Simulation summary

Task: estimate the PBEsol result for the band of the O-H stretch of hydrogen-bonded OH bonded to Si (the 4th highest in wavenumber of 4 such; one mode per cell) at the reacting site before the step Si-O-H* + HfCl4 → Si-O-HfCl3* + HCl (earlier: SiCl4 binds at O-H and loses Cl as HCl, then H2O replaces the grafted group's Cl with OH, releasing HCl (three times)) on hydroxylated α-cristobalite SiO₂(101) (single silanols, 4.9 OH/nm²) (simulation cell of 1.6 nm²) (remark: such values missed their lab check in r2SCAN+rVV10).
Answer: harm. freq. 3056 cm⁻¹